{"compound": "gaseous Ru(OMe)3", "system": "name: trimethoxoruthenium", "method": "CCSD(T)//ωB97X-D3(BJ)", "remark": "not checked against measurements", "vertical IP [eV]": 7.82, "adiabatic ionisation energy [eV]": 7.55, "VEA [eV]": 0.94}
{"compound": "gaseous MoO2Cl(NMe2)", "system": "name: chloro(dimethylamido)dioxomolybdenum", "method": "CCSD(T)//ωB97X-D3(BJ)", "remark": "not checked against measurements", "vertical IP [eV]": 9.68, "adiabatic ionisation energy [eV]": 9.18, "VEA [eV]": 0.48, "EA_ad [eV]": 1.56, "anion vertical electron detachment energy (VEDE) [eV]": 2.44}
{"compound": "gaseous Mg(NH2)(OtBu)", "system": "name: amido(tert-butoxo)magnesium", "method": "CCSD(T)//ωB97X-D3(BJ)", "remark": "not checked against measurements", "vertical IP [eV]": 8.89, "adiabatic ionization energy (rearranged cation) [eV]": 8.63, "EA_ad [eV]": 0.32, "anion vertical electron detachment energy (VEDE) [eV]": 1.10}
{"compound": "gaseous AsMe2(OiPr)", "system": "name: isopropoxydimethylarsine", "method": "B2GP-PLYP-D3(BJ)//ωB97X-D3(BJ)", "remark": "not checked against measurements", "vertical IP [eV]": 8.67, "adiabatic ionisation energy [eV]": 7.93}